Computed values

We ran DD-PBE0 on HSE06 geometries on the (Al_Ga–Nᵢ) defect complex in wurtzite GaN (charge 0, spin 1/2, about C1 symmetry, nucleus: Ga with 4 N at 1.91 to 1.96 Å, 4.42 Å from the atom with the most spin) and found that its ⁶⁹Ga quadrupole coupling constant is 6.74 MHz and its atomic spin population (Voronoi partitioning) is 0.002 electrons.
When Vac_O in β-Ga₂O₃ in C2/m (charge +1, spin 1/2, on the O site with 3 Ga at a mean 1.91 Å, about Cs symmetry, nucleus: Ga with 3 O at 1.84 to 1.87 Å, with the most spin) is calculated with HSE06 (remark: this charge is never the stable one), the ⁶⁹Ga quadrupole coupling constant is 24.0 MHz, the asymmetry parameter of the electric-field-gradient (EFG) tensor is 0.38, the atomic spin population (Voronoi partitioning) is 0.449 electrons, the Ns↑ − Ns↓ in the atom's PAW sphere is 0.111 electrons, the site-projected net spin of p character (PAW sphere) is 0.115 electrons and the d-projected spin magnetization within the atom's PAW sphere is 0.007 electrons.
When Os on Ga's site in InGaZnO4 in P2/m (Ga and Zn ordered in rows, charge +3, spin 1, about Cs symmetry, nucleus: Ga with 4 O at 1.83 to 1.93 Å, 3.28 Å from the atom with the most spin) is calculated with DD-PBE0 on HSE06 geometries, the ⁶⁹Ga quadrupole coupling constant is 18.3 MHz and the atomic spin population (Voronoi partitioning) is 0.005 electrons.